{"formula": "Al(C2H5)3 on Al/Ni-terminated NiAl(110) with preadsorbed acac (2.4 nm⁻²)", "case": "1.64 nm² cell, acac: acetylacetonate", "xc": "optB88-vdW//rev-vdW-DF2", "remark": "the same calculation in rev-vdW-DF2 missed its lab check on clean surfaces", "adsorption energy (negative if bound) [eV]": -0.75}
{"formula": "hydroxylated m-ZrO2(001) with 7.5 bridging OH per nm²", "case": "etch step *Zr + *OH + HF(g) + NH3(g) → *Zr-F + H2O(g) + NH3(g) (HF turning OH into H2O, with NH3 as the proton's relay), computational cell spanning 1.07 nm² in the surface plane", "xc": "HSE06-D3(BJ)//r2SCAN+rVV10", "remark": "not checked against measurements; a better way to the gas may need less; the product is barely a minimum", "desorption energy of both gaseous products [eV]": 1.84}
{"formula": "β-gallium oxide", "case": "chlorine-lithium pair (Cl_O–Li_Ga), charge 0, spin 1/2, on the Ga site with 4 O at a mean 1.84 Å and the O site with 3 Ga at a mean 1.91 Å, about C1 symmetry, nucleus: O with 1 Li at 1.88 Å and 2 Ga at 1.89 to 2.00 Å, with the most spin", "xc": "HSE06", "net p spin on the atom (in its PAW sphere) [electrons]": 0.652}
{"formula": "3C-SiC (F-43m) with O on 1.56% of the Si sites (7.6×10²⁰ cm⁻³)", "case": "periodic array of neutral dopants, at the undoped r2SCAN lattice, second-lowest competing form, site symmetry -43m", "xc": "r2SCAN", "remark": "not checked against measurements", "energy relative to the preferred form with site symmetry mm2 [eV]": 0.58, "mean nearest-neighbor distance of O [Å]": 1.946, "displacement of O from the lattice site [Å]": 0.00}
{"formula": "amorphous In-Zn-O with In:Zn = 1:2", "case": "O atom (bonded to 1 In and 3 Zn; 3.87 Å from the defect) at interstitial H (charge -1; as a hydroxyl; nearest metals Zn at 2.4 Å, Zn at 2.4 Å, In at 2.6 Å, In at 2.7 Å and Zn at 2.7 Å)", "xc": "r2SCAN", "remark": "such values missed their lab check; a learned potential made the glass; it may ionize in a larger cell; metals trap two of the electrons, and in HSE06 such forms are almost never as stable as charge +1; includes a lasting rearrangement of the glass", "quadrupole coupling C_Q of ¹⁷O [MHz]": -3.98, "field-gradient asymmetry η": 0.49}
{"formula": "cubic AlIr", "sg": "Pm-3m, no. 221", "case": "scandium substituting for aluminum (Sc_Al)", "xc": "r2SCAN", "Bader charge of Sc [e]": 1.59, "magnetic moment of Sc [μB]": 0, "relaxation volume [Å³]": 6.0, "shortest Sc-Ir distance [Å]": 2.65, "shortest Sc-Al distance [Å]": 3.00}
{"formula": "(0001) surface of cobalt carrying 10.7 F per nm² on the terrace", "case": "etch step *CoF + *F → CoF2(g) (the Co is an adatom, and takes F from the terrace), simulation cell with a 0.84 nm² cross-section parallel to the surface", "xc": "r2SCAN+rVV10", "remark": "not checked against measurements; no saddle was found; the open-shell product is less sure", "overall barrier (largest rise from any state to a later one, desorption included) [eV]": 2.20}
{"formula": "m-hafnium oxide", "case": "copper in an interstitial position (Cu_i), q = +1, defect density 1×10²⁰ cm⁻³, without phonon-carrier scattering, orientational average", "xc": "r2SCAN + T-matrix and Boltzmann transport", "remark": "this method missed its lab check on dopants that give free carriers; the defect's scattering is probably a little low; the host's anharmonic force constants fit less well than usual", "lattice thermal conductivity at 300 K (free paths limited by boundaries to 20 nm) [W/(m K)]": 4.91, "lattice thermal conductivity at 300 K (free paths limited by boundaries to 100 nm) [W/(m K)]": 7.41, "lattice thermal conductivity at 300 K (free paths limited by boundaries to 1000 nm) [W/(m K)]": 10.1}
{"formula": "N interstitial defect near the interface between SiO2 and the underlying Si3N4", "case": "d = 1.1 Å into a-SiO2 (interface 2), coordination 1 N + 1 Si for charge +1 and 3 Si for charge -3", "xc": "TASK", "remark": "one site in one model; includes a wider rearrangement of the stack; the defect moves or rebonds away from this site; not converged with the cell's size; the same calculation in HSE06 missed its lab check", "effective correlation energy U (charge -1) [eV]": 2.58}
{"formula": "the aqueous cleavage of the Si-H bond of SiH3-H by water (helped by NH3)", "case": "3 further explicit waters, etchant at 1 mol/L, associative path", "xc": "LC-ωPBE-D3(BJ)/SMD//B3LYP-D4", "remark": "this method missed its lab check; in ωB97M-V/SMD it lies below a neighboring minimum, so is no barrier from that side", "Gibbs energy of the third transition state relative to the separated reactants (H transfer, 25 °C) [kJ/mol]": 79.2}
{"formula": "4H-SiC", "sg": "P63mc", "case": "Rh on Si's site, 4H polytype, charge -1, spin 1, on the hexagonal site of Si, about Cs symmetry, nucleus: C with 3 Si at 1.83 to 1.84 Å and 1 Rh at 2.06 Å, 2.06 Å from the atom with the most spin", "xc": "HSE06", "remark": "the ground state is unsure", "principal ¹³C hyperfine value (smallest in size) [MHz]": 3.34, "principal ¹³C hyperfine value (middle in size) [MHz]": 6.55, "principal ¹³C hyperfine value (largest in size) [MHz]": 26.5, "core-polarization part of the isotropic ¹³C hyperfine coupling [MHz]": -8.75}
{"formula": "the 180° domain wall on (10-10) in wurtzite Al0.667Ca0.167Hf0.167N", "case": "the zigzag inversion boundary IDB*, one random arrangement of 216 sites", "xc": "LDA on r2SCAN+rVV10 geometries", "remark": "not checked against measurements", "wall energy [mJ/m²]": 138, "mean barrier for the wall to move one step, held flat [mJ/m²]": 358}
{"formula": "reaction Co(CO)4* → Co(CO)3* + CO* on Si-terminated CoSi2(111) whose surface already holds 5.4 CH3 per nm²", "case": "1.12 nm² of surface per periodic cell", "xc": "harmonic transition-state theory on r2SCAN+rVV10//rev-vdW-DF2", "remark": "the same calculation in rev-vdW-DF2 missed its lab check on clean surfaces' barriers; the surface itself rearranges; only an estimate, as no saddle converged; may be too fast, as any rise to the separated fragments isn't counted", "log10 of the forward rate constant in s⁻¹ (200 °C)": 9.5, "log10 of the forward rate constant in s⁻¹ (300 °C)": 10.2, "log10 of the forward rate constant in s⁻¹ (400 °C)": 10.6}
{"formula": "O transport along the (11-24)/[1-100] symmetric tilt grain boundary in hexagonal close-packed Ru", "xc": "r2SCAN", "remark": "this method missed its lab check", "migration barrier of the interstitial O (along [1-100]) [eV]": 1.33, "migration barrier of the interstitial O (along [22-4-3]) [eV]": 1.30}
{"formula": "gas-phase oxidative addition Ir(EtCp)(CO) + SiH2Cl2 → IrH(SiHCl2)(EtCp)(CO)", "xc": "ωB97X-D3(BJ)", "reaction entropy at 298 K and 1 bar [J/(mol K)]": -201.8, "zero-point contribution to the reaction enthalpy [kJ/mol]": 8.0}
{"formula": "homogeneous gas-phase protolytic reaction between RhH(CO)4 and CH3CH2OH producing Rh(CH3CH2O)(CO)4 and H2", "xc": "ωB97X-D3(BJ)", "reaction entropy at 298 K and 1 bar [J/(mol K)]": -38.8, "zero-point contribution to the reaction enthalpy [kJ/mol]": -21.6}
{"formula": "wurtzite AlN", "sg": "P63mc", "case": "vanadium (V, which isn't a vacancy) on Al's site, charge +1, spin 1/2, about Cs symmetry, nucleus: V with 4 N at 1.87 to 1.91 Å, part of the defect and with the most spin", "xc": "r2SCAN on HSE06 geometries", "remark": "not checked against measurements; sensitive to the k-mesh", "quadrupole coupling eQVzz/h of ⁵¹V [MHz]": -7.69}
{"formula": "Hf0.5Zr0.5O2 (polar orthorhombic Pca2₁) doped with Er on 6.25% of the cation sublattice and charge-balanced by vacancies on 1.56% of O sites", "case": "(111) film, -2% biaxial strain, Hf15Zr15Er2O63 SQS cell, homogeneous polarization switching with polar and spacer layers interchanged", "xc": "HSE06 on r2SCAN+rVV10 geometries", "remark": "not checked against measurements", "switching barrier [meV per formula unit]": 39.8}
{"formula": "acetylacetone (enol) adsorbed on fluorinated MgO(111), with 13.1 bridging F per nm²", "case": "adsorbed as the whole molecule, 1.09 per square nanometre", "xc": "r2SCAN+rVV10", "remark": "not checked against measurements", "adsorption energy (negative if bound) [eV]": -0.49}
{"formula": "amorphous In-Ga-O with In:Ga = 2:1", "case": "O atom (bonded to 3 In and 1 Ga; 3.83 Å from the defect) at interstitial H (charge -1; as H on metal; nearest metals Ga at 1.7 Å, In at 2.2 Å, In at 2.8 Å, Ga at 2.9 Å and Ga at 3.1 Å)", "xc": "r2SCAN", "remark": "not checked against measurements; a learned potential made the glass; the structure isn't a minimum in HSE06; usually not the lowest form at this charge; without the cell's charged background, about 0.2 eV higher per unit of positive charge; with the core hole its sign may differ", "initial-state O 1s binding-energy shift (relative to its element's mean in the defect-free film) [eV]": -0.29, "initial-state O 1s binding-energy shift (relative to the same atom without the defect) [eV]": -0.36}
{"formula": "XeF2 adsorption on clean Ia-3 Y2O3(111)", "case": "coverage 0.52 per nm², reacted: split into Xe (on Y) and 2 × F (on Y), 2 Xe-F bonds opened", "xc": "r2SCAN+rVV10", "remark": "not checked against measurements; other products may be lower", "reactive adsorption energy from the gas (negative if exothermic) [eV]": -4.45}
{"formula": "amorphous In-Zn-O with In:Zn = 1:5", "case": "Zn atom (bonded to 5 O at 1.96 to 2.23 Å), no defects, quench #6", "xc": "r2SCAN", "remark": "such values missed their lab check; a learned potential made the glass; the sign means little, as η is near 1", "quadrupole coupling C_Q of ⁶⁷Zn [MHz]": -19.8, "field-gradient asymmetry η": 0.94}
{"formula": "cubic aluminum antimonide", "sg": "F-43m, no. 216", "case": "recoiling Sb atom, PKA coordinated by 4 Al, 144-atom supercell, 0 K, recoil direction [0.17 -1 0.01], 48° from the direction to a bonded neighbor, impact parameter 1.8 Å with the Al atom 4.8 Å ahead, single trajectory, PKA energy 14.3 eV", "xc": "RPBE on r2SCAN geometries", "remark": "not checked against measurements", "energy stored in the relaxed damage [eV]": 6.21}
{"formula": "a-InGaZnO (In:Ga:Zn = 2:1:3)", "case": "O atom (bonded to 1 In, 1 Ga and 2 Zn at 1.87 to 2.21 Å), no defects, quench #4", "xc": "HSE06 on r2SCAN geometries", "remark": "such values missed their lab check; a learned potential made the glass", "quadrupole coupling C_Q of ¹⁷O [MHz]": -2.37}